Calculated properties

orthorhombic Ca1 O2 Sn1 (space group No. 59) by DD-r2SCANH → calculated E_gap 1.4 eV
AlN (space group F-43m), -1% biaxial strain in the (001) plane by G0W0+BSE → BSE refractive index at 589 nm 2.256 [observed: unstrained AlN (P63mc): refractive index 2.15 (at 413.3 nm)]
orthorhombic Pt1 Rh1 (space group No. 59) by WC (remark: doubtful: it includes the strain energy of another functional's geometry) → energy per atom referenced to the P4/mmm structure -2.09 meV atom⁻¹
trigonal S5 Se1 Sn2 Zr1 (space group No. 156) by GLLB-SC → calculated min. direct gap 2.071 eV
trigonal As2 Ga3 In1 P2 (space group No. 156), external pressure of 4 GPa by r2SCAN meta-GGA → calculated E_gap 1.2 eV
tetragonal As1 La1 Ru2 Si1 (space group No. 107), (001) in-plane biaxial strain of +1%, no out-of-plane cell relaxation by GGA-PBEsol (remark: without LO-TO splitting) → highest phonon wavenumber at q = 0 (without LO–TO splitting) 366 cm^-1
tetragonal Au3 Nb1 (space group No. 129) by HSE06 hybrid DFT → formation energy 0.0 eV/atom
rhombohedral Hf3 Ir1 Zr2 (space group No. 166) by r2SCAN meta-GGA → theoretical density 11.85 g/cm3, ⟨dNN⟩ 2.799 Å, cell parameter a 5.966 Å, lattice constant c 12.41 Å, average distance from the Hf site to its 12 nearest neighbors 3.081 Å
LiNbO3-type ZnPbO₃ by DFT-LDA → formation energy -1.5 eV/atom
orthorhombic Cd1 Cu2 S2 Sn1 Te2 (space group No. 42), external pressure of 2 GPa by PET-OMat-S (machine-learned potential) → lowest ω_opt(Γ) (< 0 if imaginary) 39.26 cm^-1
tetragonal Ag2 Ca1 Se4 (space group No. 88) by r2SCAN+D3(BJ) → DOS within ~0.4 eV of EF 0.286 states/eV per atom
cubic Ba1 Cl8 Sr3 (space group No. 221) by GGA-PBEsol → longitudinal acoustic velocity (polycrystalline average) 4.098 km s⁻¹, speed of sound (shear waves, polycrystal) 2.062 km s⁻¹, Debye temperature from elastic wave velocities 225.3 K
orthorhombic Al4 As1 P2 Sb1 (space group No. 38), ε_biax = -0.75% in the (001) plane by GGA-PBEsol → calculated E_gap 0.2 eV
rhombohedral As2 Y1 Zr1 (space group No. 166), using the YZrP₂ cell parameters by HSE06 hybrid DFT (remark: without LO-TO splitting) → highest phonon wavenumber at q = 0 (without LO–TO splitting) 276 cm^-1
rhombohedral Al3 B1 In1 N5 (space group No. 160) by MN15-L → electron band mass 0.34 m_e
tetragonal Fe1 Ti4 (space group No. 87), external pressure of 6 GPa by GGA-PBEsol → DOS within ~0.2 eV of EF 1.238 states/eV per atom
rhombohedral Be1 S4 Te1 Zn4 (space group No. 160) by evGW0@r2SCAN → calculated E_gap 1.8 eV
SiGe (space group Pmna) by HSE06 hybrid DFT → calculated E_gap 1.0 eV [observed: Si0.5Ge0.5 (alloy, amorphous): optical gap 1.45 eV (film, hydrogenated a-Si,Ge:H, about 50 at.% Ge, glow discharge, Tauc plot)]
chalcopyrite CdSiAs2 (space group I-42d), +2% biaxial strain in the (100) plane, other dimensions held by r2SCAN+rVV10 → calculated min. direct gap 0.800 eV [observed: unstrained CdSiAs2 (chalcopyrite, I-42d): band gap 1.6 eV (298 K)]
MgCdHg2S4 (space group Pm) by HSE06 hybrid DFT → hole effective mass mh* harmonically averaged over directions 0.429 m_e, enthalpy of mixing ΔH_mix from the Pmc21 end members MgHgS₂ and CdHgS₂ 2.551 meV atom⁻¹
monoclinic lutetium orthoaluminate (space group No. 11) by r2SCAN meta-GGA (remark: without LO-TO splitting) → highest phonon wavenumber at q = 0 (without LO–TO splitting) 802 cm^-1
trigonal Li1 Mg1 Na1 S2 (space group No. 156) by GGA-PBEsol → calculated E_gap 2.8 eV
beta-Y2NCl3 (space group C2/m) by r2SCAN meta-GGA → cell parameter a 15.83 Å, cell length b 3.828 Å, lattice constant c 10.55 Å, theoretical density 3.588 g/cm3, ⟨dNN⟩ 2.503 Å, β (conventional cell) 120.3 deg
tetragonal Ag1 Pd1 Sc2 (space group No. 123) by PET-OMAD-S (machine-learned potential) → formation energy -0.6 eV/atom